DFT results

Within rev-vdW-DF2//r²SCAN+rVV10, the reaction [C4H9O3P]H* + MoO2Cl2 → [C4H9O3P]MoOCl2(OH)* at a full inhibitor layer of butylphosphonic acid (bound by BuPO3H2 → PC4H10O3* + ½ H2; 5.4 per nm²) on clean cobalt (0001) surface (surface cell area 1.47 nm²) (remark: not checked against measurements; a higher saddle may lie on the way; an unconfirmed saddle) is found to have a transition-state energy relative to the separated reactants of 2.21 eV and an energy barrier with respect to the adsorbed state of 2.57 eV.
The reaction O-H* + HfCp2Me2 → O-Hf(C5H5)Me2* + CpH (HfCp2Me2 = bis(cyclopentadienyl)dimethylhafnium) on (0001) surface of wurtzite CoO bearing 5.7 bridging OH groups per square nanometre, representing cobalt native oxide (surface cell area 1.40 nm²) was studied in r²SCAN+rVV10 (remark: this method missed its lab check on barriers; a lower path may exist), where its energy barrier with respect to the adsorbed state equals 0.98 eV and its transition-state energy relative to the separated reactants equals 0.13 eV.
H2 adsorbed on Cu2O(100) with 5.6 bridging OH per nm² (a model of copper's native oxide), carrying the product of Mo(cht)(CO)3 → Mo(cht)(CO)2* + CO (1.43 nm² cell, gas at 10 Pa) was studied in transition-state theory on optB88-vdW//r²SCAN+rVV10 (remark: not checked against measurements; the reference surface relaxed to a lower form), where its log₁₀ of the equilibrium fractional surface coverage of the undissociated molecule at 250 °C, reactions excluded equals -7.1.
Within rev-vdW-DF2//r²SCAN+rVV10, the reaction C9H13O3Si* + H2 → SiPh(OMe)3 + H* at a full inhibitor layer of trimethoxy(phenyl)silane (bound by SiPh(OMe)3 → SiC9H13O3* + ½ H2; 1.3 per nm²) on clean molybdenum (110) surface (surface cell area 1.54 nm²) (remark: r2SCAN+rVV10 missed its lab check on layers' densities and losses; a barrierless path may exist) is found to have an energy barrier with respect to the adsorbed state of 0.34 eV, a transition-state energy relative to the separated reactants of 0.08 eV and a max ΔE‡ from a minimum on the path of 1.44 eV.
Within optB88-vdW//r²SCAN+rVV10, the reaction Ru(tmm)(CO)3 → Ru(tmm)(CO)3* (between the inhibitors; Ru(tmm)(CO)3 = tricarbonyl(trimethylenemethane)ruthenium) at a full inhibitor layer of acetone (bound by acetone → C3H5O* + ½ H2; 4.4 per nm²), less one molecule per cell, on clean ruthenium (0001) surface (surface cell area 1.57 nm²) (remark: not checked against measurements; the inhibitors move aside, over an unknown barrier) is found to have a reaction energy from the separated reactants to the adsorbed products of -2.27 eV.
The reaction [C2H4S2]H* + Ru(EtCp)2 → [C2H4S2]Ru(EtCp)* + EtCpH (Ru(EtCp)2 = bis(ethylcyclopentadienyl)ruthenium) at a full inhibitor layer of 1,2-ethanedithiol (bound by ethanedithiol + NH2* → C2H5S2* + NH3; 3.4 per nm²) on a-Si₃N₄ with 4.3 NH₂/nm² and 4.3 NH/nm² (cell footprint 1.16 nm², gas pressure set to 10 Pa) was studied in transition-state theory on HSE06-D3(BJ)//r²SCAN+rVV10 (remark: not checked against measurements; crowded by its periodic images; its edge-sharing tetrahedra may be unusually reactive; one patch of a glass that a learned potential made; the reference layer relaxed to a lower form; the slab has a lower form; with estimated vibrations), where its log10 of the site-normalised net rate (s⁻¹) at 150 °C, parallel reactions not considered equals -13.2, its log10 of the site-normalised net rate (s⁻¹) at 250 °C, parallel reactions not considered equals -10.8 and its log10 of the site-normalised net rate (s⁻¹) at 350 °C, parallel reactions not considered equals -9.2.
The reaction Hf(MeCp)2Me(OMe) → Hf(MeCp)2(OMe)* + Me* (Hf(MeCp)2Me(OMe) = methoxo(methyl)bis(methylcyclopentadienyl)hafnium) on a-HfO₂ with 6.7 F/nm² (surface cell area 1.19 nm²) was studied in optB88-vdW//r²SCAN+rVV10 (remark: not checked against measurements; one patch of a glass that a learned potential made; the slab has a lower form), where its energy change from isolated reactants to adsorbed products, surface annealed equals -1.57 eV.
The reaction O-H* + Ru(tmm)(CO)3 → O-Ru(CO)3(tmm·H)* (Ru(tmm)(CO)3 = tricarbonyl(trimethylenemethane)ruthenium) at a full inhibitor layer of (tert-butyl)(dimethylamino)dimethylsilane (bound by SiMe2(tBu)(NMe2) + H* → SiC6H15* + C2H7N; 0.7 per nm²) on methylated a-SiO₂ representing SiOCH, with surface densities of 2.8 nm⁻² for Si-CH₃ and 1.4 nm⁻² for OH (surface cell area 1.45 nm²) was studied in ωB97M-V//r²SCAN+rVV10 (remark: not checked against measurements; one patch of a glass that a learned potential made; the slab may have a lower form), where its transition-state energy relative to the separated reactants equals 1.33 eV, its energy barrier with respect to the adsorbed state equals 1.95 eV, its ΔETS = ETS(with inhibitor) − ETS(without inhibitor), best site on each surface equals 0.70 eV and its reaction energy from the separated reactants to the adsorbed products equals 0.13 eV.
The reaction Mo(cht)(CO)3 → C10H7MoO3* + H* (by C-H scission; Mo(cht)(CO)3 = tricarbonyl(cycloheptatriene)molybdenum) at a full inhibitor layer of butanal (bound by butanal → C4H7O* + ½ H2; 4.0 per nm²) on clean tungsten (110) surface (cell footprint 1.48 nm², gas pressure set to 10 Pa) was studied in transition-state theory on rev-vdW-DF2//r²SCAN+rVV10 (remark: not checked against measurements; a product has no bond to the surface, and might desorb; with estimated vibrations), where its log10 of the site-normalised net rate (s⁻¹) at 150 °C, parallel reactions not considered equals -28.8, its log10 of the site-normalised net rate (s⁻¹) at 250 °C, parallel reactions not considered equals -24.2 and its log10 of the site-normalised net rate (s⁻¹) at 350 °C, parallel reactions not considered equals -21.0.
The reaction Mo(CO)6 → Mo(CO)5* + CO* on TiN(100) (clean surface) (surface cell area 1.16 nm²) was studied in r²SCAN+rVV10 (remark: this method missed its lab check on barriers; a higher saddle may lie on the way; an unconfirmed saddle), where its energy barrier with respect to the adsorbed state equals 0.57 eV and its transition-state energy relative to the separated reactants equals -1.09 eV.
Within r²SCAN+rVV10, the reaction Ru(CO)3(tmm·H)* + H2 → RuH(CO)3* + tmm·H2 on amorphous WO3 with 4.1 OH per nm² (a model of tungsten's native oxide), carrying the product of O-H* + Ru(tmm)(CO)3 → O-Ru(CO)3(tmm·H)* (surface cell area 1.46 nm²) (remark: not checked against measurements; a higher saddle may lie on the way; an approximate top, which may be no true saddle; one patch of a glass that a learned potential made) is found to have an energy barrier with respect to the adsorbed state of 1.26 eV and a transition-state energy relative to the separated reactants of 1.19 eV.
Within HSE06-D3(BJ)//r²SCAN+rVV10, the reaction MoCl5 → MoCl4* + Cl* at a full inhibitor layer of benzoic acid (bound by PhCOOH + OH* → C7H5O2* + H2O; 4.5 per nm²) on a-Al₂O₃ with an OH site density of 7.2 sites/nm² (surface cell area 1.11 nm²) (remark: not checked against measurements; from a constrained structure, not a true saddle; one patch of a glass that a learned potential made; the slab has a lower form) is found to have a transition-state energy relative to the separated reactants of 4.14 eV and a ΔETS = ETS(with inhibitor) − ETS(without inhibitor), best site on each surface of 6.10 eV.
The reaction [C2H5O]* + MoO2Cl2 → Cl* + [C2H5O]MoO2Cl at a full inhibitor layer of ethanol (bound by EtOH + OH* → C2H5O* + H2O; 3.4 per nm²), less one molecule per cell, on amorphous MoO₃ with an OH density of 4.1 nm⁻², as a model of native Mo oxide (cell footprint 1.46 nm², gas pressure set to 10 Pa) was studied in transition-state theory on HSE06-D3(BJ)//r²SCAN+rVV10 (remark: not checked against measurements; from a constrained structure, not a true saddle; in the adsorbed product the ligand only bridges to the surface; one patch of a glass that a learned potential made; the constraint may raise the top; the products lie above the transition state; with estimated vibrations), where its log10 of the site-normalised net rate (s⁻¹) at 250 °C, parallel reactions not considered equals 1.3, its log10 of the site-normalised net rate (s⁻¹) at 400 °C, parallel reactions not considered equals 0.7 and its log10 of the site-normalised net rate (s⁻¹) at 550 °C, parallel reactions not considered equals 0.5.
Within r²SCAN+rVV10, the reaction SiH3(NSi2H6) → SiH3* + NSi2H6* at a full inhibitor layer of butanethiol (bound by BuSH → C4H9S* + ½ H2; 6.1 per nm²), less one molecule per cell, on clean copper (111) surface (surface cell area 1.48 nm²) (remark: not checked against measurements; from a constrained structure, not a true saddle; the inhibitors move aside, over an unknown barrier) is found to have a transition-state energy relative to the separated reactants of 1.52 eV, an energy barrier with respect to the adsorbed state of 1.99 eV and a ΔETS = ETS(with inhibitor) − ETS(without inhibitor), best site on each surface of 2.02 eV.
Within transition-state theory on rev-vdW-DF2//r²SCAN+rVV10, the reaction MoO2Br* + H2 → MoHOBr(OH)* on disordered RuO2 layer on Ru(0001), with 3.8 OH per nm² (a model of ruthenium's native oxide), carrying the product of O-H* + MoO2Br2 → O-MoO2Br* + HBr (cell footprint 1.57 nm², gas pressure set to 10 Pa) (remark: not checked against measurements; its electronic state is in doubt; one patch of a glass that a learned potential made; the product can fall back, so it assumes a further step that takes 1 s; with estimated vibrations) is found to have a log10 of the site-normalised net rate (s⁻¹) at 150 °C, parallel reactions not considered of -15.9, a log10 of the site-normalised net rate (s⁻¹) at 250 °C, parallel reactions not considered of -15.1, a log10 of the site-normalised net rate (s⁻¹) at 350 °C, parallel reactions not considered of -14.6 and a log10 of the site-normalised net rate (s⁻¹) at 450 °C, parallel reactions not considered of -14.2.
Tetrakis(tert-butoxo)hafnium adsorbed on a-InGaZnO₄ with an OH site density of 6.9 sites/nm² (surface cell area 2.33 nm²) was studied in transition-state theory on HSE06-D3(BJ)//r²SCAN+rVV10 (remark: not checked against measurements; includes a rearrangement of the surface; one patch of a glass that a learned potential made; the adsorbed molecule has a nearly broken bond; the slab has a lower form), where its Arrhenius activation energy of molecular desorption at 250 °C equals 2.55 eV, its log10 of the rate coefficient for molecular desorption in s⁻¹ at 150 °C equals -7.8, its log10 of the rate coefficient for molecular desorption in s⁻¹ at 250 °C equals -2.0, its log10 of the rate coefficient for molecular desorption in s⁻¹ at 350 °C equals 2.0 and its log10 of the rate coefficient for molecular desorption in s⁻¹ at 450 °C equals 4.8.